| crystal | symmetry | system | method | result |
|---|---|---|---|---|
| NiAs-type SnCu | - | +4.5% [0001]/[11-20] shear strain | HSE06 | electronic DOS in a window of about ±0.2 eV centered on the Fermi energy 0.272 states/eV per atom; ⟨vF⟩ 13.11 10⁵ m/s; E(ε) − E(0) 7.815 meV atom⁻¹; shear stress 2.475 GPa |
| orthorhombic Y2NiP | Amm2, #38 | - | LDA | electronic DOS in a window of about ±0.2 eV centered on the Fermi energy 0.886 states/eV per atom; ⟨vF⟩ 2.180 10⁵ m/s |